{"formula": "GaB3SbAs3", "sg": "R3m", "xc": "PBE+D3", "remark": "doubtful: it includes the strain energy of another functional's geometry", "formation energy per atom [eV atom⁻¹]": 0.20}
{"formula": "orthorhombic SbB3N4", "sg": "Pmm2", "xc": "PET-MAD-S 1.6 (machine-learned potential)", "remark": "doubtful: it includes the strain energy of another functional's geometry", "formation energy per atom [eV atom⁻¹]": -0.05}